First-principles data

(CH3)3CNH2 adsorbed on Si-terminated tetragonal WSi2(112) / detailed balance with unit sticking on RPBE//rev-vdW-DF2 (remark: the same calculation in rev-vdW-DF2 missed its lab check on binding energies) / log10 of the desorption rate constant in s⁻¹ (200 °C) 12.2 / log10 of the desorption rate constant in s⁻¹ (300 °C) 13.0 / log10 of the desorption rate constant in s⁻¹ (400 °C) 13.6
CH2CHOH(ads) on Cu(111) / detailed balance with unit sticking on r2SCAN+rVV10//rev-vdW-DF2 (remark: the same calculation in rev-vdW-DF2 missed its lab check on binding energies) / log10 of the desorption rate constant in s⁻¹ (200 °C) 9.2 / log10 of the desorption rate constant in s⁻¹ (300 °C) 10.3 / log10 of the desorption rate constant in s⁻¹ (400 °C) 11.1
Al(CH3CH(CH2)CH3)2F adsorbed on the Al/Rh-terminated RhAl(110) surface / detailed balance with unit sticking on rev-vdW-DF2 (remark: this method missed its lab check on binding energies) / log10 of the desorption rate constant in s⁻¹ (200 °C) -3.2 / log10 of the desorption rate constant in s⁻¹ (300 °C) 0.8 / log10 of the desorption rate constant in s⁻¹ (400 °C) 3.5
CH3CH2CH2CH3 adsorbed on Al-terminated RuAl(100) / detailed balance with unit sticking on r2SCAN+rVV10//rev-vdW-DF2 (remark: the same calculation in rev-vdW-DF2 missed its lab check on binding energies) / log10 of the desorption rate constant in s⁻¹ (200 °C) 11.8 / log10 of the desorption rate constant in s⁻¹ (300 °C) 12.4 / log10 of the desorption rate constant in s⁻¹ (400 °C) 12.7
Al[CH3CH(CH2)CH3]3 adsorbate on the Al-terminated Al3Ti(110) slab / detailed balance with unit sticking on optB88-vdW//rev-vdW-DF2 (remark: the same calculation in rev-vdW-DF2 missed its lab check on binding energies) / log10 of the desorption rate constant in s⁻¹ (200 °C) 7.0 / log10 of the desorption rate constant in s⁻¹ (300 °C) 9.1 / log10 of the desorption rate constant in s⁻¹ (400 °C) 10.5
iPr-dad adsorbed on Al/Co-terminated CoAl(110), iPr-dad: 1,4-diisopropyl-1,4-diazabutadiene / detailed balance with unit sticking on rev-vdW-DF2 (remark: this method missed its lab check on binding energies) / log10 of the desorption rate constant in s⁻¹ (200 °C) -14.0 / log10 of the desorption rate constant in s⁻¹ (300 °C) -8.1 / log10 of the desorption rate constant in s⁻¹ (400 °C) -4.0
C2H2(ads) on the mixed Ni–Si termination of NiSi(010) (unit cell edges b < a < c) / detailed balance with unit sticking on rev-vdW-DF2 (remark: this method missed its lab check on binding energies) / log10 of the desorption rate constant in s⁻¹ (200 °C) -11.5 / log10 of the desorption rate constant in s⁻¹ (300 °C) -6.5 / log10 of the desorption rate constant in s⁻¹ (400 °C) -3.0
SiI3N(CH3)2 adsorbed on Mo/Si-terminated tetragonal MoSi2(110) / detailed balance with unit sticking on rev-vdW-DF2 (remark: this method missed its lab check on binding energies) / log10 of the desorption rate constant in s⁻¹ (200 °C) -11.8 / log10 of the desorption rate constant in s⁻¹ (300 °C) -6.6 / log10 of the desorption rate constant in s⁻¹ (400 °C) -3.0